r2SCAN with half a core hole gives an O atom (neighbours Ga at 1.88 Å (which has 4 O), Zn at 2.04 Å (4 O), Zn at 2.04 Å (5 O), In at 2.14 Å (5 O)) in amorphous InGaZnO4 (defect-free, quenched sample 6, 1 eV broadening, energy scale calibrated to ZnO's measured peak) (remark: such values missed their lab check; a learned potential made the glass) a photon energy at which the O K-edge absorption cross section first reaches 0.25 Mb of 532.40 eV, a spectral centroid Ec of the oxygen K-edge absorption in the range 528 to 548 eV of 538.84 eV, an O K-edge XAS peak position (1st of 5 peaks) of 535.2 eV, an absorption peak position E_peak at the O K edge (peak 2 of 5) of 536.4 eV, an O K-edge photoabsorption peak location (no. 3 of 5) of 538.2 eV and an energy of the 4th of 5 peaks in the oxygen K-edge X-ray absorption spectrum of 539.6 eV.